Computed values

With r2SCAN+rVV10, we obtain for CrVP (Pnma) a shear modulus of 116 GPa and an elastic modulus of 287 GPa.
Calculations on chalcopyrite ZnSiAs2 (I-42d) with r2SCAN yield a shear modulus of 49 GPa and an elastic modulus of 121 GPa.
With r2SCAN, we obtain for Heusler GaTiNi2 (Fm-3m) a shear modulus of 56 GPa and an elastic modulus of 153 GPa.
With r2SCAN, we obtain for NiAs-type VP (P63/mmc) a shear modulus of 110 GPa and an elastic modulus of 255 GPa.
With r2SCAN, we obtain for Nb2TaN3 (P-62m) a shear modulus of 238 GPa and an elastic modulus of 580 GPa.
Calculations on Mo5O12 (R-3c) with r2SCAN+U yield a shear modulus of 23 GPa and an elastic modulus of 61 GPa.
With r2SCAN, we obtain for Nb2ScC3 (P-3m1) a shear modulus of 194 GPa and an elastic modulus of 466 GPa.
With r2SCAN, we obtain for AlGaLi2O4 (P2/m) a shear modulus of 99 GPa and an elastic modulus of 243 GPa.
Calculations on Al4NiCs2Si2 (I4/mmm) with r2SCAN+rVV10 yield a shear modulus of 27 GPa and an elastic modulus of 64 GPa.
With r2SCAN+rVV10, we obtain for rocksalt CaSe (Fm-3m) a shear modulus of 37 GPa and an elastic modulus of 91 GPa.
Calculations on MoTe2O7 (P21/c) with r2SCAN+rVV10 yield a shear modulus of 23 GPa and an elastic modulus of 57 GPa.
Calculations on Ba3PtV4P8O32 (P1) with r2SCAN+U yield a shear modulus of 38 GPa and an elastic modulus of 96 GPa.
With r2SCAN, we obtain for GaNi2Co2FeMnGe (P-4m2) a shear modulus of 82 GPa and an elastic modulus of 212 GPa.
With r2SCAN, we obtain for Cr4Ni3O9 (C2/c) a shear modulus of 104 GPa and an elastic modulus of 264 GPa.
With r2SCAN+rVV10, we obtain for In5NaSe8 (F-43m) a shear modulus of 11 GPa and an elastic modulus of 30 GPa.
With r2SCAN, we obtain for Cs2K2Mg3F10 (I4/mmm) a shear modulus of 29 GPa and an elastic modulus of 73 GPa.